Ba₂CaSeO₆ in #225, Sb-on-Ca substitution (Sb_Ca), on 1 of 4 sublattice sites by r²SCAN+rVV10 (remark: doubtful: the moment doesn't fit the electron count, so bands are partly filled on this k-mesh) → total spin magnetic moment of the cell 0.558 Bohr magnetons, largest local spin magnetic moment μ_spin 0.036 Bohr magnetons
D0c Pt₃Al, Cr-on-Al substitution (Cr_Al), on 1 of 8 sublattice sites by HSE06 (remark: doubtful) → total spin magnetic moment of the cell 3.285 Bohr magnetons
CuAsF₅ in #15 by r²SCANh → total spin magnetic moment of the cell 4 Bohr magnetons, largest local spin magnetic moment μ_spin 0.815 Bohr magnetons
RhTeBr, O-on-Br substitution (O_Br) in a sheet, on 1 of 12 sublattice sites by r2SCAN → total spin magnetic moment of the cell 1 Bohr magnetons, largest local spin magnetic moment μ_spin 0.471 Bohr magnetons
Ga₈TeSe₅S₂ in #1, neutral Te-on-Ga antisite (Te_Ga) (site 6 of 8), simulation box of 32 atoms by N12 → total spin magnetic moment of the cell 0.993 Bohr magnetons, largest local spin magnetic moment μ_spin 0.283 Bohr magnetons
Al2NP in P3m1, neutral N vacancy (site 2 of 2), 32-atom cell by PBE0-1/3 (remark: doubtful) → total spin magnetic moment of the cell 0.500 Bohr magnetons, largest local spin magnetic moment μ_spin 0.047 Bohr magnetons
Cu₃SbS₄ in #31, Cr-on-Sb substitution (Cr_Sb), on 1 of 4 sublattice sites by HSE12 → total spin magnetic moment of the cell 1.178 Bohr magnetons, largest local spin magnetic moment μ_spin 2.530 Bohr magnetons
wurtzite cadmium sulfide, Mo-on-Cd substitution (Mo_Cd), on 1 of 18 sublattice sites by LDA (remark: doubtful: the moment doesn't fit the electron count, so bands are partly filled on this k-mesh) → total spin magnetic moment of the cell 0.998 Bohr magnetons, largest local spin magnetic moment μ_spin 0.633 Bohr magnetons
rubidium iron oxide Rb₃FeO₃ in #12, Co-on-Fe substitution (Co_Fe), on 1 of 6 sublattice sites by LDA → total spin magnetic moment of the cell 1 Bohr magnetons, largest local spin magnetic moment μ_spin 3.828 Bohr magnetons
barium copper oxide BaCu₂O₂ in #141, Cs-on-Ba substitution (Cs_Ba), on 1 of 6 sublattice sites by r2SCAN → total spin magnetic moment of the cell 1.003 Bohr magnetons, largest local spin magnetic moment μ_spin 0.136 Bohr magnetons
Ag₂SiS₃ in #9, Cd-on-Ag substitution (Cd_Ag) (site 1 of 2), on 1 of 12 sublattice sites by PBEsol (remark: doubtful: the moment doesn't fit the electron count, so bands are partly filled on this k-mesh) → total spin magnetic moment of the cell 0.889 Bohr magnetons, largest local spin magnetic moment μ_spin 0.153 Bohr magnetons
GeBi₂Te₄ in #166, Nb-on-Bi substitution (Nb_Bi), on 1 of 8 sublattice sites by BEEF-vdW → total spin magnetic moment of the cell 1.996 Bohr magnetons, largest local spin magnetic moment μ_spin 1.381 Bohr magnetons
Ac2MnNiO6 in C2/m, Zn substituting for Mn, 1 in 4 by r2SCAN → total spin magnetic moment of the cell 15 Bohr magnetons, largest local spin magnetic moment μ_spin 2.811 Bohr magnetons
3R-silver indium oxide, Re-on-In substitution (Re_In), on 1 of 7 sublattice sites by r²SCAN+D3(BJ) (remark: doubtful: the moment doesn't fit the electron count, so bands are partly filled on this k-mesh) → total spin magnetic moment of the cell 3.044 Bohr magnetons, largest local spin magnetic moment μ_spin 1.745 Bohr magnetons
Sc₂BiSbTe₆ in #8, neutral Sc self-interstitial (Scᵢ), simulation box of 30 atoms by rVV10 (remark: doubtful: the moment doesn't fit the electron count, so bands are partly filled on this k-mesh) → total spin magnetic moment of the cell 0.839 Bohr magnetons, largest local spin magnetic moment μ_spin 0.063 Bohr magnetons
Hf₃ZrS₇Se in #156, P-on-S substitution (P_S) (site 1 of 7), on 1 of 28 sublattice sites by r2SCAN (remark: doubtful: the moment doesn't fit the electron count, so bands are partly filled on this k-mesh) → total spin magnetic moment of the cell 0.750 Bohr magnetons, largest local spin magnetic moment μ_spin 0.239 Bohr magnetons